| crystal | symmetry | method | remark | E_form [eV atom⁻¹] |
|---|---|---|---|---|
| RhPtCu4 | P4/mmm | AM05 | doubtful: it includes the strain energy of another functional's geometry | 0.01 |
| Hf3CdHg2Ga6 | C2/m | GGA-PBEsol | - | -0.32 |
| NiCo2Fe2 | #160 | AM05 | doubtful: it includes the strain energy of another functional's geometry | 0.07 |
| Co2Fe2Ge | #166 | r2SCAN+rVV10 | doubtful: it includes the strain energy of another functional's geometry | -0.16 |
| AlZnPS | #160 | PET-MAD-S 1.6+D3(BJ) (machine-learned potential) | - | -0.90 |
| Cu2Ni3Co2 | #107 | GGA-PBEsol | - | 0.03 |
| Ti4Ba4P7N | #121 | MACE-MPA-0 (machine-learned potential) | - | -1.01 |
| RhInF6 | #12 | r2SCAN+D3(BJ) | - | -2.23 |
| In4Mo2Sc | #139 | r²SCAN | - | 0.00 |
| LaCdMg3Sr3 | #107 | r²SCAN | - | -0.13 |
| Zr2HfN | #166 | r²SCAN | - | -0.97 |
| FeNb2B2 | #127 | HSE | doubtful: it includes the strain energy of another functional's geometry | -0.67 |
| V2Ti3HfSi4Ge2 | #25 | PET-OMat-S (machine-learned potential) | - | -0.39 |
| MoRu2Co | P-6m2 | r2SCAN+rVV10 | - | 0.17 |
| Ga2Te5 | #36 | r2SCAN+D3(BJ) | - | -0.28 |
| TlCdSbCl6 | P312 | GGA-PBEsol | - | -1.00 |
| Mn2FePdCoNi | I4mm | SevenNet-l3i5 (machine-learned potential) | doubtful: it relaxed to a cell whose proportions differ from the given one's by over 8% | -0.05 |
| Ga5NiSc6 | #65 | HSE | doubtful: it includes the strain energy of another functional's geometry | -0.62 |
| Hf2O | #58 | GGA-PBEsol | - | -1.82 |
| Sc5Sb4Bi | Immm | MS-PBEl | doubtful: it includes the strain energy of another functional's geometry | -0.93 |
| Co3Cu4 | Imm2 | PET-OMat-S (machine-learned potential) | - | 0.12 |
| Au3Ag5Rh | #44 | GGA-PBEsol | - | 0.03 |
| Cd2SnPbP4 | I-4 | HSE | - | -0.05 |
| MgAu8Al2 | C2/m | r²SCAN | doubtful: it includes the strain energy of another functional's geometry | -0.32 |